First-principles data

compound & method & remark & result \\
\hline
P-3m1 MgO2H2(0001) on Fm-3m PbS(111) & r²SCAN+rVV10 with HSE06 band edges & - & valence offset (film less substrate) -2.38 eV; conduction offset (film less substrate) 3.72 eV \\
monolayer WSSe (Se side down) on Al(100) & r²SCAN+rVV10 with HSE06 band edges & this method failed a lab check: a barrier's change between two contacts, against spectra & electron barrier 1.05 eV; hole barrier 0.883 eV \\
CoAl2O4(110) [Fd-3m]/AlGaAs2(112) [P-4m2] [zincblende (110)] stack & r²SCAN+rVV10 & - & work of separation 1.51 J/m²; shortest distance across 1.79 Å; interface dipole -0.343 eV \\
LiTl(110) [Pm-3m]/V5Si3(101) [I4/mcm] stack & r²SCAN+rVV10 & - & work of separation 1.91 J/m²; shortest distance across 2.61 Å; contact potential -0.669 eV \\
P-4m2 AlInAs2(112) [zincblende (110)] on Fm-3m BaTe(100) & r²SCAN+rVV10 & - & work of separation 0.361 J/m²; shortest distance across 3.00 Å; interface dipole 0.953 eV \\
CoO(100) [Fm-3m] covered by Ni3Se2(10-11) [R32] & r²SCAN+rVV10 with HSE06 band edges & this method failed a lab check: a barrier's change between two metals on one substrate & electron barrier 2.07 eV; hole barrier 1.55 eV \\
Zr2Ni(101) [I4/mcm]/MoS2(0001) [P6_3/mmc] stack & r²SCAN+rVV10 & - & shortest distance across 2.26 Å; interface dipole -1.28 eV \\
ScOBr/GeI2 bilayer & r²SCAN+rVV10 & - & binding energy 9.22 meV/Å²; spacing 3.62 Å; interface dipole -0.0170 eV \\
ZnTe(001) covered by Ga & DFT (r2SCAN) & - & interface energy 0.455 J/m² \\
Fm-3m CaF2(110) on P-4m2 AlGaAs2(100) [zincblende (110)] & r²SCAN+rVV10 with HSE06 band edges & - & valence offset (film less substrate) -5.95 eV; conduction offset (film less substrate) 1.79 eV \\
Fm-3m Ag(111) on Fm-3m ScB12(111) & r²SCAN+rVV10 & - & shortest distance across 2.24 Å \\
GaP(110) [F-43m] covered by YSi2(10-10) [P6/mmm] & r²SCAN+rVV10 with HSE06 band edges & this method failed a lab check: a barrier's change between two metals on one substrate & electron barrier 1.14 eV; hole barrier 1.08 eV \\
InGaAs2(100) [P-4m2] [zincblende (110)]/Ga4GeO8(001) [C2/m] stack & r²SCAN+rVV10 & - & work of separation 0.589 J/m²; shortest distance across 1.86 Å; interface dipole -0.585 eV \\
Ag(100) [Fm-3m]/KO(010) [Cmce] stack & r²SCAN+rVV10 & - & shortest distance across 2.65 Å; interface dipole 2.08 eV \\
amorphous TaYO4 on GaN & r²SCAN with hybrid band edges & a learned potential made the glass & hole barrier 1.15 eV \\
Hg0.25Zn0.25Mg0.5Se/MgS0.3125Se0.6875 on InP(110) & HSE06+SOC & - & electron barrier from the first layer into the second 0.865 eV; hole barrier from the first layer into the second 0.768 eV; theoretical first layer's gap 1.98 eV; theoretical second layer's gap 3.61 eV \\